DFT-r2SCAN predicts that cubic cobalt aluminide (space group Pm-3m, No. 221) (shear plane (110), shear direction [001], constant isotropic confining pressure 4 GPa, all other stresses relaxed, stress and strain zeroed after pressurization) (remark: run without spin, though a magnetic state lies lower at the highest stress) has a shortest Co-Al distance (among the unstrained crystal's neighbours, at the highest stress) of 2.28 Å, a longest Co-Al distance (among the unstrained crystal's neighbours, at the highest stress) of 2.88 Å, a shortest Co-Co distance (among the unstrained crystal's neighbours, at the highest stress) of 2.76 Å, a longest Co-Co distance (among the unstrained crystal's neighbours, at the highest stress) of 2.95 Å, a shortest Al-Al distance (among the unstrained crystal's neighbours, at the highest stress) of 2.76 Å and a longest Al-Al distance (among the unstrained crystal's neighbours, at the highest stress) of 2.95 Å.